Simulation summary

Q: What does rev-vdW-DF2 give for Ru(10-11): cyclo[CH(CH2CH3)CH2CH2CH2CH2CH2]* → cyclo[C(CH2CH3)CH2CH2CH2CH2CH2]* + H* (remark: this method missed its lab check)?
A: The forward activation barrier from the adsorbed reactant is 0.86 eV and the transition-state energy referenced to the vapor-phase reactant is -0.12 eV.

Q: What does B2GP-PLYP-D3(BJ)//ωB97X-D3(BJ) give for the gas-phase dissociative ionization e⁻ + SbOBr3 → SbOBr2⁺ (rearranged) + Br + 2 e⁻ (remark: not checked against measurements)?
A: The thermochemical reaction threshold ΔE(0 K) is 10.99 eV.